formula	space group	system	method	remark	result
dissociation of adsorbed Ta(C2H4)Br4 into adsorbed TaBr4 and C2H4 on the Al-terminated Al3Ta(110) surface	-	-	harmonic transition-state theory on optB88-vdW//rev-vdW-DF2	the same calculation in rev-vdW-DF2 missed its lab check on barriers	log10 of the rate constant of the forward reaction in s⁻¹ at 200 °C 6.4; log10 of the rate constant of the forward reaction in s⁻¹ at 300 °C 7.7; log10 of the rate constant of the forward reaction in s⁻¹ at 400 °C 8.6; log10 of the site-normalized backward rate constant in s⁻¹ at unit coverages, 300 °C 1.3
RhSi	Pnma	randomly placed Rh vacancies, 6.0 per 100 lattice sites, or 12% of the Rh sites	DFT (PBEsol)	-	ρ 7.50 g/cm3; relative volume difference from the pristine crystal with the same number of sites (uncertain by 0.5 percentage points or more) -2.8 %
vanadium on W's site beside a vacancy of S in free-standing monolayer 2H-WS2	-	-	r²SCAN+rVV10	-	lowest-energy charge state for a mid-gap Fermi level -1 e
Cl substituting for Mo at the coincidence interface of tetragonal MoSi2(110) with N-terminated wurtzite AlN(000-1)	-	1 solute per 0.71 nm², 4:9 surface unit cell match, twist angle 0.1°, AlN strain -2.8% and -3.1%	DFT (PBEsol)	the same calculation in r2SCAN missed its lab check; an idealized interface, with no sites tried inside the AlN; the conductor would break within itself first; the fracture surfaces are metastable	free-surface minus interface segregation energy per solute atom (Rice-Wang, negative = embrittling), with the solute on the MoSi2 fracture surface -5.60 eV
gas-phase ion-pair formation e⁻ + Ti(OMe)4 → Ti(OMe)3⁺ + OCH3⁻ + e⁻	-	-	r²SCAN-D4//ωB97X-D3(BJ)	not checked against measurements	thermodynamic energy threshold E_thr at 0 K 9.06 eV
the reaction Si2H6* → SiH3SiH2* + H* on Si-terminated TaSi2(10-12)	-	-	RPBE//rev-vdW-DF2	not checked against measurements; an adsorbate has partly split	reaction energy with each species adsorbed separately -0.35 eV
WC (tungsten carbide)	P-6m2	unsupported Ø 1.06 nm nanowire with [0001] axial orientation, made, W12C12 per period, 24 atoms in total	PBEsol on rescaled r²SCAN geometries	not checked against measurements	energy ΔE above the bulk crystalline phase (T = 0 K) 0.918 eV atom⁻¹; energy relative to bulk, normalised to the nominal surface area (T = 0 K) 3.76 J m-2
monoclinic hafnium oxide	P2_1/c	Nb_Hf, q = +1, defect density 1×10²⁰ cm⁻³, RTA at 300 K, without phonon-carrier scattering	r²SCAN + T-matrix and Boltzmann transport	this method missed its lab check on dopants that give free carriers; the defect's scattering is probably a little low; the host's anharmonic force constants fit less well than usual	frequency up to which the spectral thermal conductivity integrates to 50% of κ_lat 2.3 THz; phonon MFP Λ at κ_cum/κL = 50% 42 nm
amorphous InGaZnO4 (cooled at 3 K/ps)	-	O atom (neighbours In at 2.06 Å (which has 6 O), In at 2.07 Å (5 O), In at 2.09 Å (5 O)), defect-free, quenched sample 2, 1 eV broadening, energy scale calibrated to ZnO's measured peak	r²SCAN with a full core hole	such values missed their lab check; a learned potential made the glass	location of the 5th of 5 maxima in the O K-edge absorption cross-section 545.3 eV
SrSnO3 (perovskite)	-	(111) film, +2% epitaxial strain, P21/c structure, pseudocubic cell with a ≤ b ≤ c	DFT-LDA	not checked against measurements	lattice parameter along the a axis 4.035 Å; cell parameter along the b axis 4.035 Å; lattice parameter c 4.043 Å; formula unit volume Vfu 65.76 Å3; average cation–anion–cation bond angle between linked octahedra 155.6 degrees; largest cell-angle deviation Δθ_max from 90° 1.5 degrees
amorphous Ga-Zn mixed oxide with a molar Ga-to-Zn ratio of 1:1	-	O atom (bonded to 2 Ga and 1 Zn; 3.08 Å from the defect) at an O vacancy (charge 0; the missing O was bonded to 2 Ga and 2 Zn; nearest metals Zn at 1.7 Å, Ga at 1.8 Å, Ga at 1.8 Å, Zn at 2.6 Å and Zn at 3.1 Å)	DFT (r2SCAN)	not checked against measurements; a learned potential made the glass; with the core hole its sign may differ	initial-state ΔBE(O 1s) vs. the O mean in the defect-free film 0.10 eV; change in the atom's initial-state O 1s binding energy on introducing the defect 0.05 eV
W	Im-3m	jump of one solute Ir atom into a neighboring W vacancy, 2.74 Å jump with fractional vector 0.5, 0.5, 0.5	DFT (r2SCAN)	not checked against measurements	activation barrier for the jump 1.32 eV